Simulation summary

Task: estimate the PBE0-D3(BJ)//ωB97X-D3(BJ) result for gaseous InHMe2 (name: hydridodimethylindium) (remark: not checked against measurements).
Answer: vertical ionization energy 9.14 eV, adiabatic ionization energy (AIE) 8.24 eV, adiabatic electron affinity E_ea 0.32 eV and vertical electron detachment energy of the anion 0.99 eV

Q: What does RPBE give for substitutional Pb at the Σ5(210)[001] symmetric tilt grain boundary in fcc Cu (Pb at one atom per 0.14 nm² of GB, loading along the GB normal at 0 K, no Poisson relaxation, 30-site bicrystal cell, narrowest dimension 3.6 Å, GB separation 12 Å, strain from clean bicrystal length L_0, σ > 0 in tension)?
A: The normal component of stress at 0% extension is -11.0 GPa, the normal component of stress at 3% extension is -5.7 GPa, the normal component of stress at 6% extension is -1.4 GPa, the normal component of stress at 9% extension is 1.9 GPa, the normal component of stress at 12% extension is 4.1 GPa and the normal component of stress at 15% extension is 5.3 GPa.

Task: estimate the ωB97M-V//ωB97X-D3(BJ) result for gaseous InCl2(OSiH3) (name: dichloro(siloxo)indium) (remark: not checked against measurements; the ion is at best metastable).
Answer: adiabatic ionization energy (AIE) 10.04 eV

Q: What does LAK on r2SCAN geometries give for an O atom (bonded to 2 Ga and 1 Zn; 3.19 Å from the defect) at an O vacancy (charge 0; the missing O was bonded to 1 In, 1 Ga and 2 Zn; nearest metals Zn at 1.6 Å, Zn at 1.7 Å, In at 2.1 Å, Ga at 2.9 Å and Ga at 3.7 Å) in a-InGaZnO (In:Ga:Zn = 1:1:2) (remark: such values missed their lab check; a learned potential made the glass; includes a lasting rearrangement of the glass)?
A: The oxygen-17 quadrupolar coupling C_Q is 5.47 MHz.

Task: estimate the r2SCAN+rVV10 result for HCl-exposed a-HfO2 (initially 6.7 OH/nm²), HCl uptake 6.7 nm⁻² (1.20 nm² surface cell) (remark: a rebuilt layer, which a real surface needn't reach; from a provisional projection; one patch of a glass that a learned potential made).
Answer: mean ICOHP in the starting surface of the oxygen–hafnium back bonds that remain intact, surface O subsequently bonded to 1 added H -4.21 eV and mean ICOHP of the intact O–Hf back bonds after modification, for surface O bonded to 1 added H -2.93 eV

Task: estimate the CCSD(T) with measured sublimation enthalpies and rev-vdW-DF2's formation energy of the solid result for the reaction 2 Ru(Me-amd)2(CO)2(g) + 3 SiH2I2(g) → Ru2Si3(s) + 4 CH3NCCH2(g) + 4 HCN(g) + 4 CO(g) + 9 H2(g) + 3 I2(g) (Me-amd: N,N'-dimethylacetamidinate).
Answer: Δ_rH(298 K) 14.78 eV

Q: What does HSE06 on r2SCAN geometries give for an O atom (bonded to 4 In; 2.66 Å from the defect) at an O vacancy (charge +2; the missing O was bonded to 3 In; nearest metals In at 2.2 Å, In at 2.3 Å, In at 2.3 Å, In at 3.6 Å and In at 3.6 Å) in amorphous oxide of In and Ga in the atomic ratio 3:1 (remark: such values missed their lab check; a learned potential made the glass; the sign means little, as η is near 1)?
A: The oxygen-17 quadrupolar coupling C_Q is 2.81 MHz.

Task: estimate the r2SCAN+rVV10 result for a free-standing (001)-cut slab of Pbca TiO2 (brookite) containing 4 layers of metal atoms (9.2 x 5.4 x 5.1 Å reference cell for hkl, uncovered surfaces) (remark: not checked against measurements).
Answer: surface stress along the 5.44 Å cell edge (tensile positive) 1.80 N/m, surface stress σ_s perpendicular to the 5.44 Å cell vector (negative if compressive) 1.40 N/m and magnitude of the shear component of the surface stress along the 5.44 Å axis 0.01 N/m

Task: estimate the rev-vdW-DF2 result for a parallel bilayer of BN sliding from Ab Bc to Ab Ca stacking (at +1% biaxial strain, sites lettered from the bottom, anions in capitals) (remark: not checked against measurements; sensitive to the choice of valence shells).
Answer: E_b 19.84 meV/Å^2, interlayer sliding barrier 4.36 meV per unit cell, activation energy per unit area for layer sliding 0.785 meV/Å^2 and interlayer shear strength 267 MPa

Task: estimate the r2SCAN+rVV10 result for a surface O atom (bonded to H and Al, and to Al of the adsorbate; donating 2 H bonds to O; 0.2 Å above the adsorbate-free surface's top heavy atom) beside the adsorbed product of the step O-H* + AlEt3 → O-AlEt2* + C2H6 on hydroxylated α-Al2O3(0001) termination with 15.3 μ-OH/nm² (adsorbed at an areal density of 0.73/nm²) (remark: the product may have lower forms).
Answer: d(O–H) 0.99 angstrom, d(O–Al) 1.88 angstrom, O–Al(ads) bond length 1.89 angstrom and minimum d(H···A) for hydrogen bonds donated to O 1.83 angstrom

Q: What does ωB97X-D3(BJ) give for gaseous CuCl(NH3)⁻ (doublet, anion of: amminechlorocopper)?
A: The Hirshfeld charge on Cu is -0.18 e, the Hirshfeld charge on Cl is -0.53 e, the Hirshfeld charge on the NH3 ligand is -0.29 e, the Hirshfeld ρ_s(Cu) is 0.45, the Hirshfeld ρ_s(Cl) is 0.01 and the Hirshfeld ρ_spin(NH3) is 0.54.

Q: What does scalar-relativistic LDA give for a neutral Ne atom interacting with a neutral As atom in vacuum (lowest state found, E(AB) − E(A) − E(B)) (remark: not checked against measurements)?
A: The interaction energy ΔE_int at 2.8 Å is 0.024 eV, the interaction energy ΔE_int at 3 Å is -0.012 eV and the interaction energy ΔE_int at 3.25 Å is -0.025 eV.

Task: estimate the ωB97M-V//ωB97X-D3(BJ) result for the ionizing collision of an electron with a free SnOF2 molecule producing SnOF + F⁺ + 2e (remark: not checked against measurements).
Answer: thermodynamic energy threshold E_thr at 0 K 21.01 eV

Task: estimate the optB88-vdW//rev-vdW-DF2 result for the reaction Ru(cymene)(chd)(g) + 32 N2O(g) → Ru(s) + 16 CO2(g) + 11 H2(g) + 32 N2(g) (chd: 1,3-cyclohexadiene, cymene: p-cymene) (remark: this method missed its lab check, putting depositions too far uphill).
Answer: E_elec(products) − E_elec(reactants) -73.79 eV, Gibbs reaction energy at 200 °C, all gases at 1 bar each -94.65 eV, Gibbs reaction energy at 300 °C, all gases at 1 bar each -98.28 eV and Gibbs reaction energy at 400 °C, all gases at 1 bar each -102.00 eV

Q: What does hybrid DFT (HSE06) give for F on O's site next to F on O's site in α-quartz SiO2 [P3221] (in its lowest form at each charge) (remark: the pair may not be bound; not checked against measurements)?
A: The ΔE_form at ε_vol = -1.5% (hydrostatic), q = -2, E_F at VBM is -21 meV, the ΔE_form at ε_vol = +1.5% (hydrostatic), q = -2, E_F at VBM is 29 meV, the change in defect formation energy at -2% biaxial strain in the (001) plane for charge state -2, with the Fermi level at the VBM is -50 meV, the change in defect formation energy at +2% biaxial strain in the (001) plane for charge state -2, with the Fermi level at the VBM is 117 meV, the E_form(ε = -1%) − E_form(ε = 0), uniaxial σ ∥ [100], q = -2, E_F = E_V, lowest-energy orientation is -76 meV and the E_form(ε = +1%) − E_form(ε = 0), uniaxial σ ∥ [100], q = -2, E_F = E_V, lowest-energy orientation is -54 meV.

Task: estimate the r2SCAN ΔSCF result for an N atom (bonded to 6 Ti at 2.13 to 2.18 Å; 3.5 Å into the electrode from the electrode's outer plane that the polarization points towards) in a stack of orthorhombic Hf0.5Zr0.5O2 slab between the (111) surfaces of two TiN electrodes (remark: atoms' shifts narrowly missed their lab check; one small model of the interface; the stack's own moments are left out).
Answer: E_B(N 1s) relative to E_F, calibrated to one measured peak 397.07 eV and N 1s core-level shift (CLS) with respect to the mean line inside the electrode 0.01 eV